Simulation summary

According to r²SCAN, Au1 Ge1 Tm1 (space group P63mc, hexagonal) has an ε′(633 nm) of 23 and an imaginary relative permittivity (2nk) at 633 nm of 24.

According to r²SCAN, Mg5In6 (space group C2/m) has an imaginary part of the interband dielectric function at 0.5 eV of 188, an imaginary part of the interband dielectric function at 0.75 eV of 100, an imaginary part of the interband dielectric function at 1 eV of 62, an imaginary part of the interband dielectric function at 1.25 eV of 40, an imaginary part of the interband dielectric function at 1.5 eV of 31 and an imaginary part of the interband dielectric function at 2 eV of 19.

At the r2SCAN+rVV10 level, C32H28Co3N6O10 (space group P-1, triclinic) shows a hole effective density of states (Nv) at 300 K of 8.9e+20 per cm³, a separation of the two highest valence bands in the VBM spin channel of 0.21 eV and a ΔE to VB top of opposite spin of 0.24 eV.

At the r²SCAN level, Nb3 Ni1 Si3 (space group C2/m, monoclinic) shows an ε′(633 nm) of 3.0 and an imaginary relative permittivity (2nk) at 633 nm of 21.